Crystal & Space group & Case & Functional & Remark & Result \\
\hline
monoclinic W$_4$S$_3$Se$_5$ & Cm & uniaxial [010] strain of +3% & PET-OMat-S+D3(BJ) (machine-learned potential) & - & strain energy 9.642 meV per atom; longitudinal stress in uniaxial tension (+) or compression (−) 5.256 GPa \\
NiAs-type MnSe & - & uniaxial [1$\bar{1}$00] strain of -1% & PET-OMat-S (machine-learned potential) & - & strain energy 0.378 meV per atom; longitudinal stress in uniaxial tension (+) or compression (−) -0.650 GPa \\
B3N2P & Imm2 & +1.6% uniaxial strain along [100] & r2SCAN meta-GGA & - & strain energy 3.164 meV per atom; longitudinal stress in uniaxial tension (+) or compression (−) 8.518 GPa \\
tetragonal LaRhGe$_3$ & I4mm & (110) biaxial strain, ε = +2.4% & MACE-MPA-0 (machine-learned potential) & - & strain energy 11.18 meV per atom; mean in-plane stress (negative in compression) 3.616 GPa \\
WNbTe4 & - & freestanding sheet, +2% equibiaxial in-plane strain & CHGNet 0.3.0 (machine-learned potential) & - & strain energy 2.923 meV per atom; average in-plane stress (tensile positive) 0.593 N/m \\
rhombohedral NaPO$_3$ & R$\bar{3}$c & (0001) biaxial strain, ε = -3% & DFT (PBE) & - & strain energy 6.571 meV per atom; mean in-plane stress (negative in compression) -2.349 GPa \\
orthorhombic Ba$_2$SrTi$_3$O$_9$ & Amm2 & (001) biaxial strain, ε = -1% & SevenNet-l3i5 (machine-learned potential) & - & strain energy 2.531 meV per atom; mean in-plane stress (negative in compression) -3.135 GPa \\
Ga2Al2SnO8 & C2/m & +2% uniaxial strain along [001] & PET-OMAD-S (machine-learned potential) & - & strain energy 3.179 meV per atom; longitudinal stress in uniaxial tension (+) or compression (−) 4.326 GPa \\
CdSnO3 & C2/m & -3% biaxial strain in the (001) plane, other dimensions held & DFT (PBE) & - & strain energy 20.42 meV per atom; mean in-plane stress (negative in compression) -7.763 GPa \\
cubic Ag$_2$O & - & uniaxial [110] strain of -0.8% & PET-OMat-S (machine-learned potential) & - & strain energy -0.168 meV per atom; longitudinal stress in uniaxial tension (+) or compression (−) 0.077 GPa \\
tetragonal AlSc$_4$N$_5$ & I4/m & +1.5% strain along [001], no Poisson relaxation & PET-MAD-S 1.6 (machine-learned potential) & - & strain energy 2.703 meV per atom; longitudinal stress in uniaxial tension (+) or compression (−) 5.320 GPa \\
trigonal Fe$_3$Co$_{10}$Pt & P3m1 & (0001) biaxial strain, ε = +2% & EAM (force field) & - & strain energy 7.984 meV per atom; mean in-plane stress (negative in compression) 5.341 GPa \\
trigonal CdZnTe$_2$ & P3m1 & (0001) biaxial strain, ε = -3% & PET-OMAD-S (machine-learned potential) & - & strain energy 15.47 meV per atom; mean in-plane stress (negative in compression) -2.704 GPa \\
C15 YFe$_2$ & - & -4.5% (111) biaxial strain, out-of-plane dimension fixed & DFT (PBE) & doubtful & strain energy 54.08 meV per atom \\
orthorhombic Pd$_2$As & Cmc2$_1$ & (001) biaxial strain, ε = -1.5% & SevenNet-0 (machine-learned potential) & - & strain energy 2.193 meV per atom; mean in-plane stress (negative in compression) -0.700 GPa \\
cubic Mg$_7$Ta & Fm$\bar{3}$m & uniaxial [001] strain of +1% & MACE-MPA-0 (machine-learned potential) & - & strain energy 0.185 meV per atom; longitudinal stress in uniaxial tension (+) or compression (−) 0.289 GPa \\
AlAs & - & uniaxial [001] strain of +4.5% & GFN1-xTB (tight binding) & - & strain energy 7.096 meV per atom; longitudinal stress in uniaxial tension (+) or compression (−) 2.493 GPa \\
monoclinic VCrH & Cm & +4.5% (001) biaxial strain, out-of-plane dimension fixed & PET-MAD-S 1.6 (machine-learned potential) & - & strain energy 44.07 meV per atom; mean in-plane stress (negative in compression) 16.54 GPa \\
orthorhombic Ta$_2$O$_5$ & Pmmn & (001) biaxial strain, ε = +0.75% & PET-MAD-S 1.6 (machine-learned potential) & - & strain energy 2.219 meV per atom; mean in-plane stress (negative in compression) 3.363 GPa \\
trigonal GaAl$_2$As$_3$ & P3m1 & +2.4% (0001) biaxial strain, out-of-plane dimension fixed & DFT (PBEsol) & - & strain energy 13.79 meV per atom; mean in-plane stress (negative in compression) 3.835 GPa \\
VSSe & - & freestanding sheet, +1% in-plane biaxial strain & DFT-LDA & doubtful & strain energy 1.919 meV per atom; average in-plane stress (tensile positive) 0.964 N/m \\
VS$_2$ & - & freestanding sheet, +0.8% in-plane biaxial strain & SevenNet-l3i5 (machine-learned potential) & - & strain energy 1.034 meV per atom; average in-plane stress (tensile positive) 0.691 N/m \\
trigonal W$_4$S$_5$Te$_3$ & P3m1 & +2% strain along [1$\bar{1}$00], no Poisson relaxation & PBE+D3(BJ) & - & strain energy 4.230 meV per atom; longitudinal stress in uniaxial tension (+) or compression (−) 3.730 GPa \\
orthorhombic CdHgZnTe$_3$ & Imm2 & (001) biaxial strain, ε = +3% & Stillinger-Weber (force field) & - & strain energy 10.86 meV per atom; mean in-plane stress (negative in compression) 1.777 GPa \\
tetragonal LaNbSe$_4$ & I4$_1$/a & (001) biaxial strain, ε = -3% & PET-MAD-S 1.6 (machine-learned potential) & - & strain energy 12.34 meV per atom; mean in-plane stress (negative in compression) -2.320 GPa \\
tetragonal RuNiAl$_2$ & P4/mmm & -3% (001) biaxial strain, out-of-plane dimension fixed & PET-OMat-S (machine-learned potential) & - & strain energy 30.45 meV per atom; mean in-plane stress (negative in compression) -13.60 GPa \\
rhombohedral ScInN$_2$ & R$\bar{3}$m & +1.5% strain along [0001], no Poisson relaxation & DFT (PBE) & - & strain energy 2.811 meV per atom; longitudinal stress in uniaxial tension (+) or compression (−) 4.989 GPa \\
monoclinic HfZrO$_4$ & P2$_1$/m & (010) biaxial strain, ε = -1.2% & PET-OMat-S (machine-learned potential) & - & strain energy 2.915 meV per atom; mean in-plane stress (negative in compression) -3.455 GPa \\
GaAlN2 & Pmn21 & +3% biaxial strain in the (100) plane, other dimensions held & MACE-MPA-0 (machine-learned potential) & - & strain energy 25.02 meV per atom; mean in-plane stress (negative in compression) 11.48 GPa \\
tetragonal Ni$_6$GaAl & P4/mmm & (001) biaxial strain, ε = +1.5% & PET-OMat-S (machine-learned potential) & - & strain energy 2.867 meV per atom; mean in-plane stress (negative in compression) 2.600 GPa \\
trigonal Ge$_7$Si$_5$ & P3m1 & +3% (10$\bar{1}$0) biaxial strain, out-of-plane dimension fixed & GFN1-xTB (tight binding) & - & strain energy 20.84 meV per atom; mean in-plane stress (negative in compression) 4.325 GPa \\
trigonal MgZnO$_2$ & P3m1 & (0001) biaxial strain, ε = +1% & rigid-ion Morse (force field) & - & strain energy 1.018 meV per atom; mean in-plane stress (negative in compression) 1.323 GPa \\